Simulation summary

[DFT-PBEsol] AgAl3As2Te2 (space group P-4m2, tetragonal) (remark: doubtful): orientationally averaged electronic relative permittivity ε_r,∞ = 9.756, n_∞ (orientational average) = 3.123
[optB88-vdW] Ba3Sn2O7 (space group Cmmm), -1% biaxial strain in the (001) plane: calculated minimum direct band gap = 2.081 eV
[DFT-HSE06] CrNi2Ag (space group P4/mmm), at 2.5 GPa: N(E) within ~0.2 eV of E_F = 0.523 states/eV per atom, average v_F = 4.315 10⁵ m/s
[DFT-r2SCAN] AlCu2Si (space group Fm-3m, cubic): softest optical mode frequency at q = 0 (negative if unstable) = 85.33 1/cm
[DD-RSH-CAM+SOC] Cs2O2S2W (space group C2/c, monoclinic), ε_biax = -2.25% in the (001) plane: calculated band-gap energy = 4.95 eV
[DFT-r2SCAN] Au4K4SSe3 (space group Pm, monoclinic): orientationally averaged electronic relative permittivity ε_r,∞ = 4.119, n_∞ (orientational average) = 2.030
[DFT-HSE06] PtSiTi (space group F-43m, cubic): calculated band-gap energy = 1.64 eV
[DFT (LDA)] ordered GaP0.2As0.8 (space group I-4, tetragonal): elastic modulus C13 = 54.30 GPa, elastic modulus C33 = 121.6 GPa, elastic modulus C44 = 60.91 GPa, Hill-averaged Poisson ratio = 0.241, calculated Vickers hardness (empirical relation) = 7.249 GPa, isotropic aggregate V_P = 5.200 km/s
[PET-OMAD-S (machine-learned potential)] Cr3Si-type Nb3Sb, at p = 4 GPa: Voigt–Reuss–Hill shear modulus = 89.80 GPa, E_VRH = 231.6 GPa, elastic modulus C11 = 332.1 GPa, elastic modulus C12 = 108.8 GPa, elastic modulus C44 = 77.60 GPa, Hill-averaged Poisson ratio = 0.289
[HISS+SOC] Ag2AuF6Li3 (space group C2/m, monoclinic): incompressibility = 54 GPa
[CAM-B3LYP] La2ScInO6 (space group R-3) (remark: without LO-TO splitting): highest Γ-point phonon frequency = 689 1/cm
[DFT (LDA)] CaCsI6La (space group P312, trigonal) (remark: doubtful: it relaxed to a cell whose proportions differ from the given one's by over 8%): formation energy per atom = -1.94 eV atom⁻¹
[DFT-PBEsol] Al9HfNbW (space group Fmm2, orthorhombic): V/N = 15.7 A^3/atom
[r2SCAN0] AlAs4GaInV (space group Pm, monoclinic), uniaxial strain ε = +2.4% along [100]: V/N = 24.4 A^3/atom
[mBEEF] Sr2ZnAl7 (space group P-4m2): V/N = 21.9 A^3/atom
[DFT-PBEsol] LiNbO3-type magnesium metatitanate (space group R3c, rhombohedral), uniaxial strain ε = -0.5% along [0001]: softest optical mode frequency at q = 0 (negative if unstable) = 241.9 1/cm, lattice thermal conductivity (κ_xx + κ_yy + κ_zz)/3 at 300 K = 11.62 W m-1 K-1, phonon thermal conductivity perpendicular to the c-axis at 300 K = 11.80 W m-1 K-1, c-axis component of the lattice thermal conductivity tensor at 300 K = 11.27 W m-1 K-1, κ_l,avg (300 K, no isotope scattering) = 11.75 W m-1 K-1 [lab value: unstrained MgTiO3 (R-3): thermal conductivity 7.53 W/(m K) (commercial dielectric ceramic grade), thermal conductivity 6.7 W/(m K) (ceramic, 298 K, 1.7% porosity)]
[DFT (LDA)] HfNb3Se6 (space group R-3, rhombohedral): calculated band-gap energy = 0.34 eV
[DFT (LDA)] Al2C4NbTi5 (space group P3m1, trigonal): calculated band-gap energy = 0.00 eV
[DFT-PBEsol] Cu3Mg2Nb (space group P4/mmm, tetragonal): elastic modulus C33 = 131.4 GPa, elastic modulus C44 = 83.89 GPa, intraband plasma frequency ω_p (isotropic average) = 5.766 eV, in-plane Drude plasma frequency = 6.631 eV, Drude plasma energy ħω_p along the c axis = 3.431 eV, mean ρ_0 × λ over crystal directions = 10.58 10⁻¹⁶ Ω m²
[DFT-HSE06] P3Si2Sn (space group P1, triclinic): calculated band-gap energy = 0.88 eV
[DFT-r2SCAN] ordered MgS0.5Se0.5 (space group P-4m2, tetragonal), ε_biax = +1.5% in the (100) plane: strain energy = 3.131 meV/atom, half-trace of the in-plane stress tensor (compression negative) = 1.405 GPa
[DFT-PBEsol] Au2PtZn (space group P4mm, tetragonal): N(E) within ~0.2 eV of E_F = 0.293 states/eV per atom, average v_F = 9.905 10⁵ m/s, Voigt–Reuss–Hill shear modulus = 39.77 GPa, E_VRH = 111.2 GPa, elastic modulus C11 = 254.6 GPa, elastic modulus C12 = 132.4 GPa
[HISS+SOC] CaO5PbZr (space group P-1, triclinic): calculated minimum direct band gap = 3.951 eV
[DFT-PBEsol] Ga4Al3P7 (space group R3m): hole eff. mass (directional harmonic avg.) = 0.296 m₀, Voigt–Reuss–Hill shear modulus = 49.67 GPa, E_VRH = 124.9 GPa, elastic modulus C11 = 161.1 GPa, elastic modulus C12 = 52.95 GPa
[r2SCAN+D3(BJ)] ordered SrSb2.5As0.5 (space group Cm, monoclinic): ΔE_mix vs. C2/m SrSb3 and C2/m SrAs3 = 13.31 meV/atom
[mTASK] Ge2PdPtS4Se2 (space group Cm, monoclinic): electron effective mass = 0.65 m₀
[DFT-PBEsol] Co6Cr3Ga2In (space group Immm, orthorhombic): ΔE_mix vs. Fm-3m CrCo2In and Fm-3m CrCo2Ga = 6.590 meV/atom, Hill-averaged Poisson ratio = 0.341, isotropic aggregate V_P = 5.945 km/s, transverse sound velocity v_t of the polycrystalline aggregate = 2.923 km/s, Θ_D (elastic) = 430.0 K
[PET-OMat-S+D3(BJ) (machine-learned potential)] Ga4BP5 (space group I-4m2): elastic modulus C44 = 70.90 GPa, Hill-averaged Poisson ratio = 0.243, calculated Vickers hardness (empirical relation) = 8.868 GPa, isotropic aggregate V_P = 6.529 km/s, transverse sound velocity v_t of the polycrystalline aggregate = 3.805 km/s, Θ_D (elastic) = 477.7 K
[DFT-PBEsol] As2Ga3N (space group I-4m2, tetragonal), ε_biax = +1.5% in the (001) plane: softest optical mode frequency at q = 0 (negative if unstable) = 66.11 1/cm
[PBEsol+DMFT] Au2In4Ni (space group R-3m, rhombohedral), in the PdAu2In4 lattice: calculated band-gap energy = 0.00 eV
[DFT (LDA)] C4Hf3V (space group Pm-3m, cubic): incompressibility = 269 GPa
[r2SCAN+SOC] LaY (space group P-3m1, trigonal): V/N = 35.8 A^3/atom